hafnon (HfSiO4), antisite silicon on the hafnium sublattice complexed with substitutional yttrium on the hafnium site, charge -1, Cs symmetry, local vibrational mode: the only one, mostly of atoms other than the defect's Si, in a phonon gap
functional: HSE06 at r2SCAN's lattice
remark: its lab check passed, but had no case like this
harmonic frequency calculated in the 96-atom host supercell with one k-point: 777 cm⁻¹